First-principles data

| Formula | Space group | System | Method | Remark | Result |
|---|---|---|---|---|---|
| MgSnSi₂O₆ | - | neutral antisite Mg on the Si sublattice in a sheet, supercell of 30 atoms | r²SCAN | doubtful | ionization energy 4.3 eV |
| Ir₃Co | Pmmm | - | r²SCAN | - | average DOS within approximately ±0.4 eV of the Fermi level 0.957 states/eV per atom; spin polarization P close to the Fermi level -10.17 %; largest on-site spin moment 1.870 μ_B |
| LaSc2Al2 | P4/mbm | (100) surface, 4.3 Å film | HSE | - | average DOS within approximately ±0.2 eV of the Fermi level 0.959 states/eV per atom |
| Ta4Nb2C3 | P31m | - | GGA-PBEsol | - | average DOS within approximately ±0.4 eV of the Fermi level 0.338 states/eV per atom |
| Ti₄C₃Ge | P6₃/mmc | - | AM05 | - | average DOS within approximately ±0.4 eV of the Fermi level 0.280 states/eV per atom |
| Sr₃Pd₄Bi₂Sb₂ | P-3m1 | - | MS-PBEl | - | average DOS within approximately ±0.4 eV of the Fermi level 0.338 states/eV per atom |
| TiTa₂V₃C₃ | P3m1 | - | HSE | - | formation energy from the elements -0.7 eV per atom |
| (010) Ag₂S₃ surface | Fdd2 | 12.3-Å-thick slab | r²SCAN | - | ionization energy 5.5 eV |
| WCoRh | Imm2 | - | GGA-PBEsol | - | net magnetic moment μ 0.2 Bohr magnetons per atom |
| (110) Ir₄Al surface | I4/m | 8.5-Å-thick slab | r²SCAN | - | surface energy σ 3.0 J m-2 |
| Pb₃PdO₄ | I4/mmm | - | GGA-PBEsol | - | average DOS within approximately ±0.4 eV of the Fermi level 0.079 states/eV per atom |
| Zr₃NbC₂N₂ | P-6m2 | - | PBEsol+DMFT | - | largest screened d-shell local moment in the paramagnetic phase 0.048 μ_B; max. d-shell μ_inst 1.654 μ_B; quasiparticle mass renormalisation 1.012 |
| (11-20) BaTlSb surface | P6₃mc | 9.7-Å-thick slab | PET-OMat-S (machine-learned potential) | - | surface energy σ 0.4 J m-2 |
| Sb₄ScBi₃Se₆Te₆ | Pm | - | rev-vdW-DF2 | - | hole eff. mass (directional harmonic avg.) 0.238 m_0; ΔE_mix vs. R3m Sb₂Sc₂Se₃Te₃ and R3m Sb₂Bi₂Se₃Te₃ 9.699 meV per atom |
| BaLu₂O₄ | Fd-3m | substitutional Hf on the Lu site, with 25% hafnium | r²SCAN | - | a-axis lattice constant 9.754 Å; average distance from the dopant site to its 6 nearest neighbors 2.133 Å; relative variation of the volume per atom -1.044 % |
| Pt₂SnSb₃ | Pm | neutral vacancy on the Pt sublattice (next to 5 Sb and 1 Sn), 24-atom host supercell, chemical potentials taken from the elemental phases | HSE | doubtful: it includes the strain energy of another functional's geometry | formation energy 3.7 eV |